First-principles data

crystal	symmetry	case	method	remark	result
cubic Ag3Te	Pm-3m, cubic	V_Te^{×}, 32-site supercell, μ_Ag at the Ag-rich limit	PET-MAD-S 1.6 (machine-learned potential)	-	formation energy 1.3 eV
orthorhombic Ti3RePd10Cu2	Pmmm, orthorhombic	-	BEEF-vdW	-	average DOS within approximately ±0.4 eV of the Fermi level 1.026 states/eV per atom; spin polarisation of the electronic states near the Fermi level 18.83 %; maximum local spin moment 2.065 μ_B
triclinic Ta3W2Mo2(100) slab	P-1, triclinic	thickness t = 8.1 Å	TM	doubtful: it includes the strain energy of another functional's geometry	γ_surf 3.6 J/m²
L12 Fe3Ge	-	-	PBEsol+DMFT	-	computed band-gap energy 0.0 eV